Simulation summary

cubic Yb3InC (space group #221)
functional: DFT (r2SCAN)
L* value: 67
a*: 2
yellowness (b*): 1
metric chroma C*ab: 3

ScZn3 (space group Fm-3m)
functional: DFT (r2SCAN)
L* value: 76
a*: 4
yellowness (b*): 2
metric chroma C*ab: 4

rhombohedral Sr3Pd7Ag2 (space group #166)
functional: DFT (r2SCAN)
L* value: 80
a*: -1
yellowness (b*): 7
metric chroma C*ab: 7

orthorhombic La3Rh2Si3 (space group #63)
functional: DFT (r2SCAN)
L* value: 74
a*: 0.00
yellowness (b*): 3
metric chroma C*ab: 3

orthorhombic Zn13Al3 (space group #38)
functional: DFT (r2SCAN)
L* value: 95
a*: 0.00
yellowness (b*): -1
metric chroma C*ab: 1

MgMnAu2 (space group P4/mmm)
functional: DFT (r2SCAN)
L* value: 88
a*: -4
yellowness (b*): 6
metric chroma C*ab: 7

Sc3RuAl3Si2 (space group P-62m)
functional: DFT (r2SCAN)
L* value: 74
a*: 6
yellowness (b*): -7
metric chroma C*ab: 9

tetragonal Fe3Co (space group #129)
functional: DFT (r2SCAN)
L* value: 78
a*: 0.00
yellowness (b*): 2
metric chroma C*ab: 2

tetragonal Zr4IrBi2 (space group #140)
functional: DFT (r2SCAN)
L* value: 75
a*: 0.00
yellowness (b*): 7
metric chroma C*ab: 7

La2Ni5Si4 (space group Fmmm)
functional: DFT (r2SCAN)
L* value: 72
a*: -1
yellowness (b*): 2
metric chroma C*ab: 3

tetragonal Ca2Rh3PtSi4 (space group #115)
functional: DFT (r2SCAN)
L* value: 80
a*: 4
yellowness (b*): 13
metric chroma C*ab: 13

Pd5Ga (space group C2/m)
functional: DFT (r2SCAN)
L* value: 83
a*: 1
yellowness (b*): 4
metric chroma C*ab: 4

cubic TiCoRuSi (space group #216)
functional: DFT (r2SCAN)
L* value: 74
a*: -1
yellowness (b*): -8
metric chroma C*ab: 8

tetragonal Ba2Ag4Zn3Sn (space group #115)
functional: DFT (r2SCAN)
L* value: 88
a*: -2
yellowness (b*): 2
metric chroma C*ab: 3

tetragonal Ba2Ga5Sn3 (space group #115)
functional: DFT (r2SCAN)
L* value: 83
a*: -1
yellowness (b*): 0.00
metric chroma C*ab: 1

tetragonal LaRhPdGe2 (space group #129)
functional: DFT (r2SCAN)
L* value: 76
a*: 1
yellowness (b*): 3
metric chroma C*ab: 3

CaLaPt8B2 (space group P6/mmm)
functional: DFT (r2SCAN)
L* value: 80
a*: 3
yellowness (b*): 3
metric chroma C*ab: 4

tetragonal MgZr4Rh (space group #123)
functional: DFT (r2SCAN)
L* value: 82
a*: -2
yellowness (b*): 4
metric chroma C*ab: 5

monoclinic Y4In5Ga2 (space group #10)
functional: DFT (r2SCAN)
L* value: 78
a*: 2
yellowness (b*): -1
metric chroma C*ab: 2

ZrRhGe (space group Pnma)
functional: DFT (r2SCAN)
L* value: 75
a*: 4
yellowness (b*): 1
metric chroma C*ab: 4

hexagonal RhIn6Bi2 (space group #189)
functional: r²SCAN+rVV10
L* value: 88
a*: -3
yellowness (b*): 4
metric chroma C*ab: 5

Pd8AlTe2 (space group C2/m)
functional: DFT (r2SCAN)
L* value: 78
a*: 0.00
yellowness (b*): 5
metric chroma C*ab: 5

Y2Ni4IrGe3 (space group P-4m2)
functional: DFT (r2SCAN)
L* value: 78
a*: 2
yellowness (b*): 7
metric chroma C*ab: 7

orthorhombic Y6Mg5Ga (space group #65)
functional: DFT (r2SCAN)
L* value: 78
a*: 1
yellowness (b*): 1
metric chroma C*ab: 2